Computed values

| formula | symmetry | method | result |
|---|---|---|---|
| ZrFePt6 | P4/mmm | DFT (r2SCAN) | avg. Bader charge (Zr) 1.95 e; avg. Bader charge (Fe) 1.05 e; avg. Bader charge (Pt) -0.50 e |
| monoclinic strontium gold arsenide (Sr₃Au₂As₄) | C2/m, monoclinic | r2SCAN+rVV10 | avg. Bader charge (Sr) 1.45 e; avg. Bader charge (Au) -0.70 e; avg. Bader charge (As) -0.74 e |
| triclinic Fe3 Mn2 O24 P6 Ti1 | P1, triclinic | r2SCAN+U | avg. Bader charge (Mn) 1.78 e; avg. Bader charge (Fe) 2.06 e; avg. Bader charge (Ti) 2.49 e; avg. Bader charge (P) 3.90 e; avg. Bader charge (O) -1.48 e |
| Rb3K3CdBr8 | R-3m | r2SCAN+rVV10 | avg. Bader charge (Rb) 0.84 e; avg. Bader charge (K) 0.84 e; avg. Bader charge (Cd) 1.10 e; avg. Bader charge (Br) -0.77 e |
| Sr2PdZn3Ga4 | P-4m2 | DFT (r2SCAN) | avg. Bader charge (Sr) 1.38 e; avg. Bader charge (Pd) -0.84 e; avg. Bader charge (Zn) -0.29 e; avg. Bader charge (Ga) -0.26 e |
| orthorhombic sodium copper arsenide (Na₂CuAs) | Cmcm, orthorhombic | DFT (r2SCAN) | avg. Bader charge (Na) 0.81 e; avg. Bader charge (Cu) -0.19 e; avg. Bader charge (As) -1.43 e |
| orthorhombic intermetallic Fe₅Ir | Cmmm, orthorhombic | DFT (r2SCAN) | avg. Bader charge (Fe) 0.22 e; avg. Bader charge (Ir) -1.10 e |
| Sc7Cl12 | R3 | DFT (r2SCAN) | avg. Bader charge (Sc) 1.34 e; avg. Bader charge (Cl) -0.78 e |
| cubic B12 Cl12 Cs2 | Fm3̄, cubic | r2SCAN+rVV10 | avg. Bader charge (Cs) 0.90 e; avg. Bader charge (B) 0.57 e; avg. Bader charge (Cl) -0.72 e |
| orthorhombic intermetallic VCoRuRh | Pmmm, orthorhombic | DFT (r2SCAN) | avg. Bader charge (V) 1.21 e; avg. Bader charge (Co) -0.01 e; avg. Bader charge (Ru) -0.48 e; avg. Bader charge (Rh) -0.72 e |
| Y2Pd3PtGa4 | P-4m2 | DFT (r2SCAN) | avg. Bader charge (Y) 1.81 e; avg. Bader charge (Pd) -1.07 e; avg. Bader charge (Pt) -1.14 e; avg. Bader charge (Ga) 0.19 e |
| triclinic copper cobalt fluoride (Cu₂CoF₈) | P1̄, triclinic | r2SCAN+U+rVV10 | avg. Bader charge (Cu) 1.62 e; avg. Bader charge (Co) 2.01 e; avg. Bader charge (F) -0.66 e |